Formula  Space group  Theory  Remark  Fermi surface area summed over both spins [Å⁻²]  Mean Fermi velocity [×10⁵ m/s]  Density of states at the Fermi level [states/(eV atom)]
A15 Nb3Al  Pm-3n, no. 223  TASK  not checked against measurements; the lattice has imaginary phonons at 295 K in one or more functionals  38.6  3.26  1.51